P3221 SiO2(10-10) on Fm-3m Pd(111) was studied in r2SCAN+rVV10 (remark: this method missed its lab check), where its static relative permittivity of the film normal to the interface equals 4.60.
the β-Al1.25In0.5Ga0.25O3/β-Ga2O3 interface on a (010) β-Ga2O3 substrate was studied in a dielectric-dependent hybrid + SOC, where its conduction band offset ΔE_c (positive if lower in β-Al1.25In0.5Ga0.25O3) equals -0.429 eV, its calculated band gap of β-Al1.25In0.5Ga0.25O3 equals 5.590 eV and its calculated band gap of β-Ga2O3 equals 5.041 eV.
Within r2SCAN+rVV10 with HSE06 band edges, Fm-3m Cu(110) on R3m RbIO3(11-20) (remark: this method failed a lab check: a barrier's change between two metals on one substrate) is found to have a Φ_Bn of 0.52 eV and a Φ_Bp of 3.07 eV.
largely disordered IrTi on amorphous HfO2 with 2 O/nm² between them was studied in r²SCAN (remark: a learned potential made the glass), where its vacuum work function of the separated metal slab equals 4.186 eV and its work of adhesion W_ad for rigid separation equals 4.614 J/m^2.